{"compound": "Al3O3(PO4)", "space_group": "R3m, no. 160", "method": "DFT-r2SCAN", "energy offset between the first and second valence bands [eV]": 0.08}
{"compound": "La-Pd-Au-In compound LaPdAuIn", "space_group": "R3m, no. 160", "method": "DFT-r2SCAN", "400–700 nm absorption cross section per volume of a sphere in water in the small-particle limit [μm²/μm³]": 25, "700–1350 nm absorption cross section per volume of a sphere in water in the small-particle limit [μm²/μm³]": 5.6}
{"compound": "C5H4N2O4Zn", "space_group": "P21/c, no. 14", "method": "DFT-HSE06", "theoretical VBM–CBM gap [eV]": 4.22}
{"compound": "AmV(PO4)2", "space_group": "C2/m, no. 12", "method": "r²SCAN+U", "enthalpy of formation [eV atom⁻¹]": -2.81}